Simulation summary

We ran r²SCAN ΔSCF on an O atom (neighbours Ga at 1.89 Å (which has 4 O), Ga at 2.04 Å (5 O), Zn at 2.08 Å (4 O), Zn at 2.16 Å (4 O); 3.71 Å from the defect) at an O vacancy (charge +2; the missing O was bonded to 1 Ga and 2 Zn; nearest metals Zn at 2.3 Å, Zn at 3.0 Å, Ga at 3.4 Å, Zn at 3.5 Å and Ga at 3.6 Å) in a-InGaZnO4 (remark: not checked against measurements; a learned potential made the glass; includes a lasting rearrangement of the glass; without the cell's charged background, about 0.2 eV higher per unit of positive charge) and found that its E_B(O 1s) − ⟨E_B(O 1s, defect-free film)⟩ is 0.71 eV.
We ran HSE06 ΔSCF on r²SCAN geometries on an O atom (neighbours Zn at 1.96 Å (which has 4 O), Zn at 1.98 Å (4 O), In at 2.17 Å (5 O), In at 2.35 Å (6 O); 2.43 Å from the defect) at interstitial H (charge -1; as H on metal; nearest metals Zn at 1.6 Å, In at 1.9 Å, Zn at 2.4 Å, Zn at 2.7 Å and In at 2.8 Å) in indium zinc oxide (amorphous, 1 In per 1 Zn) (remark: not checked against measurements; a learned potential made the glass; usually not the lowest form at this charge; without the cell's charged background, about 0.2 eV higher per unit of positive charge) and found that its E_B(O 1s) − ⟨E_B(O 1s, defect-free film)⟩ is -0.14 eV.
When an O atom (bonded to C, and to Hf of the surface; accepting an H bond from O) of intact adsorbed acetylacetone (enol) on amorphous HfO2 with 6.7 OH groups/nm² (coverage 0.84 × 10¹⁴ cm⁻²) is calculated with HSE06 ΔSCF on r²SCAN+rVV10 geometries (remark: not checked against measurements; one small patch, and a learned potential made the glass), the O 1s binding energy shift relative to O bonded to C in gas-phase acetylacetone is -0.28 eV.
We ran r²SCAN ΔSCF on an O atom (of a hydroxyl; neighbours Zn at 2.03 Å (which has 4 O), Zn at 2.11 Å (5 O), In at 2.18 Å (6 O); H at 0.983 Å; 0.98 Å from the defect) at interstitial H (charge +1; as a hydroxyl; nearest metals In at 2.5 Å, Zn at 2.5 Å, Zn at 2.5 Å, Ga at 2.9 Å and In at 3.2 Å) in a-In–Ga–Zn–O with cation ratio In:Ga:Zn = 1:1:2 (remark: a learned potential made the glass; without the cell's charged background, about 0.2 eV higher per unit of positive charge) and found that its E_B(O 1s) − ⟨E_B(O 1s, defect-free film)⟩ is 1.87 eV.
We ran r²SCAN ΔSCF on r²SCAN+rVV10 geometries on an O atom (in C2H3O2; bonded to C) of reacted acetic acid (split into C2H3O2 (on Si) and H (on O)) on dried amorphous SiO2 substrate with exposed, strained silicon sites and 1.4 × 10¹⁴ free OH groups per cm² (coverage 0.69 × 10¹⁴ cm⁻²) (remark: not checked against measurements; one small patch, and a learned potential made the glass; the surface is metastable, as it has a lower form; other products may be lower) and found that its chemical shift ΔE_b of the oxygen 1s binding energy relative to oxygen bonded to carbon in AcOH vapour is -0.04 eV, its initial-state component of the O 1s binding energy shift with respect to O bound to C in gaseous AcOH is 0.93 eV and its screening term in ΔE_B(O 1s) relative to C-bound O in AcOH(g) is -0.97 eV.
We ran r²SCAN ΔSCF on C_O in bixbyite In2O3 (charge +4, atom: O with 1 C at 1.29 Å and 2 In at 2.23 to 2.34 Å, 1.3 Å from the defect) (remark: such values missed their lab check; metastable, as the same atoms form a lower defect) and found that its O 1s BE shift vs. pristine crystal is 4.38 eV, its O 1s BE shift due to initial-state effects, relative to the perfect lattice is 3.82 eV and its final-state relaxation contribution to the O 1s BE shift from the perfect-lattice value is 0.56 eV.
We ran r²SCAN ΔSCF on an O atom (neighbours Ga at 1.86 Å (which has 4 O), Ga at 1.87 Å (4 O), In at 2.12 Å (6 O)) in amorphous In-Ga-Zn oxide (In:Ga:Zn = 2:1:1) (defect-free, quenched sample 2) (remark: not checked against measurements; a learned potential made the glass) and found that its E_B(O 1s) − ⟨E_B(O 1s, defect-free film)⟩ is 0.39 eV.
When an O atom (of a hydroxyl; neighbours In at 2.11 Å (which has 6 O), In at 2.24 Å (6 O); H at 0.983 Å; 0.98 Å from the defect) at interstitial H (charge -1; as a hydroxyl; nearest metals In at 2.4 Å, In at 2.5 Å, Ga at 2.9 Å, Ga at 2.9 Å and In at 3.1 Å) in a-In–Ga–Zn–O with cation ratio In:Ga:Zn = 4:2:3 is calculated with HSE06 ΔSCF on r²SCAN geometries (remark: a learned potential made the glass; it may ionize in a larger cell; metals trap two of the electrons, and in HSE06 such forms are almost never as stable as charge +1; includes a lasting rearrangement of the glass; without the cell's charged background, about 0.2 eV higher per unit of positive charge), the E_B(O 1s) − ⟨E_B(O 1s, defect-free film)⟩ is 0.59 eV.